{"compound": "α-Al2O3", "space_group": "R-3c", "system": "Cl on O's site next to Y on Al's site, in its lowest form at each charge", "method": "DFT-r2SCAN", "remark": "not checked against measurements", "defect relaxation volume in charge state +2 at EF = E_VBM [Å3]": 24.9, "relaxation volume for q = +2, EF at the CBM [Å3]": 40.8}